Computed values

Mn at the fcc Cu Σ27(115)[1$\bar{1}$0] symmetric tilt grain boundary, A = 1.00 nm² per solute | DFT-PBEsol (remark: the same calculation in r2SCAN missed its lab check) | segregation energy from a substitutional site in bulk Cu (negative if bound) (most stable site): -0.19 eV
Ag at the coincidence interface of Cu(111) with N-terminated TiN(111), one solute atom per 0.66 nm², matched at 4:3 surface cells, rotated by 30°, TiN strained by -2.4% and -2.4% | RPBE (remark: not checked against measurements; an idealized interface, with no sites tried inside the TiN) | segregation energy from a substitutional site in bulk Cu (negative if bound) (most stable site): -0.06 eV
Ti at the Cu(111)/C-terminated 3C-SiC($\bar{1}$$\bar{1}$$\bar{1}$) coincidence interface, substitutional at the most loosely packed Cu site, 0.72 nm² per solute, 13:9 supercell matching, rotation 13.9°, in-plane strain in SiC of -1.4% and -1.4% | DFT-r2SCAN (remark: not checked against measurements; an idealized interface, with no sites tried inside the SiC) | segregation energy from a substitutional site in bulk Cu (negative if bound): -0.13 eV
S at the coincidence interface of Cu(111) with N-terminated WC-type TaN(0001), most stable interstitial site, one solute atom per 0.66 nm², matched at 4:3 surface cells, rotated by 30°, TaN strained by -0.6% and -0.6% | DFT-r2SCAN (remark: not checked against measurements; an idealized interface, with no sites tried inside the TaN) | segregation energy from a substitutional site in bulk Cu (negative if bound): 1.86 eV
tin at the coincidence-lattice interface of copper (111) with the oxygen-terminated (0001) face of α-phase Al$_{2}$O$_{3}$, 1 solute per 0.72 nm², 13:4 surface unit cell match, twist angle 13.9°, Al$_{2}$O$_{3}$ strain -4.2% and -4.2% | RPBE (remark: not checked against measurements; an idealized interface, with no sites tried inside the Al2O3; the host has moments that may be an artifact) | segregation energy from a substitutional site in bulk Cu (negative if bound) (most stable site): -1.72 eV
Al at the coincidence-type interphase boundary between (111)-oriented Cu and (0001)-oriented, Ta-terminated trigonal Ta$_{2}$N, substitutional at the most loosely packed Cu site, 0.72 nm² per solute, 13:9 supercell matching, rotation 13.9°, in-plane strain in Ta$_{2}$N of -1.2% and -1.2% | DFT-r2SCAN (remark: not checked against measurements; an idealized interface, with no sites tried inside the Ta2N) | segregation energy from a substitutional site in bulk Cu (negative if bound): -0.06 eV
interfacial Zr in the Cu(111)/Si$_{3}$N$_{4}$(0001) coincidence interface (beta polymorph of Si$_{3}$N$_{4}$), 1 solute per 0.50 nm², 9:1 surface unit cell match, twist angle 0°, Si$_{3}$N$_{4}$ strain -0.3% and -0.3% | DFT-PBEsol (remark: not checked against measurements; an idealized interface, with no sites tried inside the Si3N4) | segregation energy from a substitutional site in bulk Cu (negative if bound) (most stable site): -1.26 eV
cobalt at the coincidence-lattice interface between Cu(111) and the N-terminated (000$\bar{1}$) face of wurtzite-structure AlN, substituting for Cu 0.8 Å from the interface plane, one solute atom per 0.72 nm², matched at 13:9 surface cells, rotated by 13.9°, AlN strained by -2.2% and -2.2% | DFT-r2SCAN (remark: not checked against measurements; an idealized interface, with no sites tried inside the AlN) | segregation energy from a substitutional site in bulk Cu (negative if bound): -0.27 eV
Sn at the coincidence interface between Cu(111) and bilayer graphene, substituting on the most open Cu site, one solute atom per 0.66 nm², matched at 12:13 surface cells, rotated by 16.1°, graphene strained by -1.5% and -1.5% | r2SCAN+rVV10 (remark: not checked against measurements; an idealized interface, with no sites tried inside the graphene) | segregation energy from a substitutional site in bulk Cu (negative if bound): -1.19 eV
Al at the Cu(111)/h-BN interface (coherent, 2 BN layers), 1 solute per 0.66 nm², 1:1 surface unit cell match, twist angle 0°, BN strain 0.7% and 0.7% | rev-vdW-DF2 (remark: not checked against measurements; an idealized interface, with no sites tried inside the BN) | segregation energy from a substitutional site in bulk Cu (negative if bound) (most stable site): -0.07 eV
Ru at the Cu(111)/Ti(0001) coincidence interface, substituting on the most open Cu site, one solute atom per 0.66 nm², matched at 4:3 surface cells, rotated by 30°, Ti strained by -0.6% and -0.6% | DFT-r2SCAN (remark: not checked against measurements; an idealized interface, with no sites tried inside the Ti) | segregation energy from a substitutional site in bulk Cu (negative if bound): -1.17 eV